Simulation summary

With HSE06 hybrid DFT, we obtain for rhombohedral Sn₂Cd₂SSe₃ (space group R3m) an electron effective mass of 0.17 m0. Calculations on tetragonal LaLuNb₂O₈ (space group I4̄) with DD-RSH-CAM yield a computed VBM–CBM gap of 7.0 eV. With r2SCAN meta-GGA, we obtain for Zr6AgP2 (space group P-62m) an E_f of -0.7 eV per atom. With PBEsol+U, we obtain for tetragonal GdIr₂Ga₂ (space group I4/mmm) (uniaxial [001] strain of +2%, laterally clamped) a net spin moment of 1.4 μ_B/atom. Calculations on orthorhombic AgCuSb₂ (space group Amm2) with r2SCAN meta-GGA yield an atomic volume of 24 A^3/atom. Calculations on cubic Ni₂CoGa (space group F4̄3m) with DFT-LDA (remark: doubtful: it includes the strain energy of another functional's geometry) yield an E_f of -0.1 eV per atom. Calculations on In3Al3GaSbAs6 (space group Cm) with r2SCAN meta-GGA yield an atomic volume of 26 A^3/atom. With HSE06 hybrid DFT, we obtain for orthorhombic Hf₂VTiN₄ (space group Pmm2) (remark: doubtful: it includes the strain energy of another functional's geometry) an E_f of -1.7 eV per atom. Calculations on tetragonal AuGaSnS₄ (space group I4̄) with HSE06 hybrid DFT (remark: doubtful: it includes the strain energy of another functional's geometry) yield an E_f of -0.4 eV per atom. Calculations on trigonal Sn₄Si₃C (space group P3m1) with r2SCAN meta-GGA yield a lowest zone-center optical phonon frequency (negative if imaginary) of 47.01 1/cm. With r²SCAN+D3(BJ), we obtain for tetragonal Rb₂CdF₂Cl₂ (space group I4/mmm) (remark: without LO-TO splitting) an ω_max(Γ) of 332 1/cm. With r2SCAN meta-GGA, we obtain for tetragonal Mn₂FeAl (space group P4/mmm) (same cell size and shape as Mn₂FeGa) (remark: doubtful: it relaxed to a cell whose proportions differ from the given one's by over 8%) a lowest zone-center optical phonon frequency (negative if imaginary) of 224.5 1/cm. Calculations on orthorhombic Cu₅Ga (space group Cmmm) (+2% biaxial strain in (001), no Poisson relaxation) with DFT (PBEsol) yield a N(E) within ~0.2 eV of E_F of 0.328 states/eV per atom, an elastic strain energy of 9.472 meV/atom and an average in-plane stress (σ_xx + σ_yy)/2 (tensile > 0) of 6.035 GPa. Calculations on SrMg2Pd (space group R3m) with DFT (PBEsol) yield a computed VBM–CBM gap of 0.0 eV. Calculations on tetragonal LaBiAl₂O₆ (space group I4mm) with DFT-LDA yield a computed VBM–CBM gap of 2.8 eV. With MACE-MPA-0 (machine-learned potential), we obtain for cubic Bi₁₂SnO₂₀ (space group I23) an atomic volume of 17 A^3/atom. With GFN1-xTB (tight binding), we obtain for GaAl2As3 (space group C2221) a Debye temperature from elastic constants of 304.3 K. Calculations on orthorhombic Cu₂MnZrS₄ (space group Fmm2) with r2SCAN meta-GGA yield an electron effective mass of 0.62 m0. Calculations on In2CdF4 (space group I4/mmm) (+1.2% biaxial strain in the (001) plane) with r²SCAN+rVV10 yield a lowest zone-center optical phonon frequency (negative if imaginary) of 61.00 1/cm. Calculations on NiAs-type MgSe with HSE06 hybrid DFT yield a computed VBM–CBM gap of 3.3 eV. As measured, MgSe (zinc blende, F-43m) has a band gap of 4.05 eV (300 K). Calculations on monoclinic La₆As₂SbBi₃ (space group C2/m) with PET-MAD-S 1.6 (machine-learned potential) yield a Voigt–Reuss–Hill shear modulus of 30.03 GPa, a Hill-averaged Young's modulus of 74.30 GPa, a Poisson's ratio ν_H in the Hill approximation of 0.237, an aggregate compressional wave velocity V_P of 3.508 km/s, an aggregate shear-wave velocity V_S of 2.059 km/s and a Debye temperature from elastic constants of 210.1 K. With HSE06 hybrid DFT, we obtain for orthorhombic ordered ScAs₀.₂₅Sb₀.₇₅ (space group Cmmm) a Debye temperature from elastic constants of 330.3 K. Calculations on orthorhombic YAuAgGa (space group Imm2) with HSE06 hybrid DFT yield a computed VBM–CBM gap of 0.0 eV. Calculations on cubic CaSnF₆ (space group Fm3̄m) with r²SCAN-L yield an E_f of -3.2 eV per atom. With rMGGAC, we obtain for orthorhombic BaSrAl₄S₄Se₄ (space group C222) a harmonic mean of the directional hole effective masses of 0.899 m0. With r2SCAN meta-GGA, we obtain for tetragonal Ba₃Lu₂Se₆ (space group I4/mmm) a computed minimum direct energy gap of 1.544 eV. With PET-MAD-S 1.6+D3(BJ) (machine-learned potential), we obtain for tetragonal Ga₃P₂Sb (space group I4̄m2) (at a pressure of 6 GPa) an atomic volume of 21 A^3/atom. With DFT-LDA, we obtain for cubic MnCo₂Al (space group Fm3̄m) a lowest zone-center optical phonon frequency (negative if imaginary) of 255.2 1/cm. With vdW-DF2, we obtain for Ti2GeC MAX phase (space group P63/mmc) an E_f of -0.7 eV per atom. With B3LYP, we obtain for rhombohedral ordered Mg₀.₅Cd₀.₅Se (space group R3m) (uniaxial [0001] strain of -3.6%) a computed minimum direct energy gap of 2.594 eV. Calculations on Y2ZnTiO6 (space group R-3) with r2SCAN meta-GGA yield an atomic volume of 12 A^3/atom. With DFT (PBEsol), we obtain for orthorhombic AgPt₃ (space group Pmmm) a bulk modulus B of 236 GPa.